Computed values

| formula | case | functional | remark | lg θeq for molecular adsorption at 250 °C, with no reactions considered |
|---|---|---|---|---|
| a-SiO2 (4.1 OH/nm²) | trichloro(cyclopentadienyl)hafnium adsorbed on a full inhibitor layer of (dimethylamino)trimethylsilane (bound by SiMe3(NMe2) + H* → SiC3H9* + C2H7N; 2.8 per nm²), 1.45 nm² cell, gas at 10 Pa | transition-state theory on r²SCAN+rVV10 | not checked against measurements; one patch of a glass that a learned potential made; the slab has a lower form; with estimated vibrations | -9.2 |